First-principles data

crystal & symmetry & method & interband part of Im ε(ω) at a photon energy of 0.5 eV & interband part of Im ε(ω) at a photon energy of 0.75 eV & interband part of Im ε(ω) at a photon energy of 1 eV & interband part of Im ε(ω) at a photon energy of 1.25 eV & interband part of Im ε(ω) at a photon energy of 1.5 eV & interband part of Im ε(ω) at a photon energy of 2 eV \\
\hline
Ba3In2SnBi6 & P-3m1 & r2SCAN+rVV10 & 40 & 34 & 33 & 30 & 27 & 19 \\